{"compound": "amorphous In-Ga-Zn oxide (In:Ga:Zn = 2:1:3)", "system": "O atom (neighbours Ga at 1.88 Å (which has 4 O), Zn at 1.98 Å (4 O), Zn at 2.12 Å (3 O), In at 2.29 Å (6 O); 2.55 Å from the defect) at an O vacancy holding two H (charge 0; as two H on metals; the missing O was bonded to 1 In, 1 Ga and 2 Zn; nearest metals Ga at 1.9 Å, Zn at 2.1 Å, Zn at 2.1 Å, In at 2.4 Å and Zn at 3.3 Å)", "method": "HSE06 ΔSCF on r2SCAN geometries", "remark": "not checked against measurements; a learned potential made the glass", "O 1s core-level shift (CLS) from the mean O binding energy in the pristine film [eV]": 0.38}
{"compound": "RhAl(110) slab with one Pt atom substituted at the Rh site 4.3 Å below its Al/Rh-terminated surface", "method": "BEEF-vdW on rescaled rev-vdW-DF2 geometries", "remark": "the same calculation in rev-vdW-DF2 missed its lab check on pure metals", "substitution energy E_sub (Pt on the Rh site, elemental solid reference states) [eV]": 0.36}
{"compound": "the reaction CH3CH2C(O)CHCHCHC* → CH3CH2C(O)CHCCHC* + H* on Ru(0001)", "method": "harmonic transition-state theory on rev-vdW-DF2", "remark": "this method missed its lab check on barriers", "log10 k_fwd (s⁻¹) at 200 °C": 10.2, "log10 k_fwd (s⁻¹) at 300 °C": 10.8, "log10 k_fwd (s⁻¹) at 400 °C": 11.2, "log₁₀(k_−1/s⁻¹), reverse step, per site with θ = 1 for each reacting adsorbate, T = 300 °C": 7.8}
{"compound": "RuAl(110) surface carrying 1.0 Br atoms per nm² on its terrace", "system": "etch step *Al + *Br → AlBr(g) (the Al is an adatom, and takes Br from the terrace), 1.00 nm² cell", "method": "r2SCAN+rVV10", "remark": "not checked against measurements; r2SCAN+rVV10's magnetism here may be an artefact", "kinetic barrier [eV]": 0.55, "E_TS − E_products(ads) [eV]": 0.54, "overall barrier including desorption (largest rise from any state to a later one) [eV]": 3.52}
{"compound": "the gas-phase dissociation ReO2(OH) → ReO2 + OH", "method": "PBE0-D3(BJ)//ωB97X-D3(BJ)", "remark": "not checked against measurements", "bond cleavage energy at 0 K [eV]": 5.05}
{"compound": "Al(N(CH3)3)* → Al* + N(CH3)3* on the Cu(111) surface", "method": "harmonic transition-state theory on optB88-vdW//rev-vdW-DF2", "remark": "the same calculation in rev-vdW-DF2 missed its lab check on barriers", "log10 k_fwd (s⁻¹) at 200 °C": 5.9, "log10 k_fwd (s⁻¹) at 300 °C": 7.2, "log10 k_fwd (s⁻¹) at 400 °C": 8.1, "log₁₀(k_−1/s⁻¹), reverse step, per site with θ = 1 for each reacting adsorbate, T = 300 °C": 10.0}
{"compound": "gas-phase reaction VO(OiPr)3 → VO(OiPr)2 + OiPr", "method": "a collision-limit estimate on ωB97M(2)//PBE0-D3(BJ)", "remark": "not checked against measurements", "log10 of the upper-bound first-order rate constant (s⁻¹) in the high-pressure limit at 200 °C": -20.7, "log10 of the upper-bound first-order rate constant (s⁻¹) in the high-pressure limit at 300 °C": -13.2, "log10 of the upper-bound first-order rate constant (s⁻¹) in the high-pressure limit at 400 °C": -7.9}
{"compound": "vacancy of Te beside a vacancy of Te across the layer in free-standing monolayer 2H-WTe2", "method": "dielectric-dependent range-separated hybrid r2SCAN", "stable charge state at midgap Fermi level [e]": 0.00, "stable charge state, max. [e]": 0.00, "q_min (stable charge states) [e]": -1}